Computed values

Formula	Space group	System	Theory	Remark	Shortest Ge–Te bond length at peak stress among bonds present in the unstrained crystal [Å]	d_max(Ge–Te) at peak stress over pairs that are neighbors at zero strain [Å]
GeTe	R3m	polar rhombohedral structure, in compression along [2-1-10], other stresses relaxed	r²SCAN	past the first instability in r2SCAN	2.65	3.75